Formula & Symmetry & System & Theory & Remark & net μ$_{spin}$ per cell [μB] & Largest local magnetic moment (spin contribution) [μB] \\
\hline
In2Al2BAs5 & R3m & neutral In vacancy (site 1 of 2), 40-atom cell & r²SCAN+D3(BJ)-ATM & doubtful: the moment doesn't fit the electron count, so bands are partly filled on this k-mesh & 0.632 & 0.096 \\
SrMnCr2O8 & P-3 & W substituting for Cr, 1 in 6 & r²SCAN+rVV10 & not the ground state & 15 & 4.064 \\